Formula  Space group  Case  Theory  Result
LaAuO2  Pnnm  -  PBEsol  formation energy -2.1 eV/atom
GeSnS2Te2  P-3m1  -  LDA  density of states within about 0.2 eV of the Fermi level 0.515 states/eV per atom
CaSnSb2O8  Cmmm  -  HSE06  computed smallest direct gap 2.482 eV
MgCdZnHgSe4  Pmm2  -  PET-OMAD-S (machine-learned potential)  shear modulus (Hill average) 16.01 GPa; Young's modulus (Hill average) 43.53 GPa; Poisson's ratio (Hill average) 0.359; longitudinal speed of sound in a polycrystal 3.586 km/s; transverse speed of sound in a polycrystal 1.679 km/s; elastic Debye temperature 189.3 K
Fe4CoNi15  P4/mmm  uniaxially strained by -2% along [110]  HSE06  magnetic moment 1.4 μB/atom
MnFe5Ni2  P42/mmc  -  PBEsol+DMFT  largest lasting moment of a d shell in the paramagnet 2.819 μB; largest instantaneous moment of a d shell 3.222 μB
Ag3P  Pm-3m  -  revTPSS  formation energy 0.4 eV/atom
Zr2HgAl  P4/mmm  -  SOGGA  formation energy -0.4 eV/atom
TaNbSn4  I422  (110) in-plane biaxial strain of +1.5%  r2SCAN  lattice constant a 6.975 Å; lattice constant c 5.638 Å; density 9.069 g/cm³; mean distance to the nearest neighbour 2.923 Å; shortest distance from Sn to its first shell of neighbours 2.954 Å; longest distance from Sn to its first shell of neighbours 3.733 Å
Al6MoO12  R-3  -  MACE-MPA-0+D3(BJ) (machine-learned potential)  lowest optical phonon at the zone centre (negative if imaginary) 203.0 cm⁻¹
Cd3Hg2ZnTe6  Cm  (001) in-plane biaxial strain of +1.5%  PET-MAD-S 1.6 (machine-learned potential)  volume 35 Å³/atom
Al4PNSb2  I-42m  -  r2SCAN  density 3.938 g/cm³; mean distance to the nearest neighbour 2.191 Å; lattice constant a 5.529 Å; lattice constant c 21.88 Å; mean distance from the N site to its 4 nearest neighbours 1.970 Å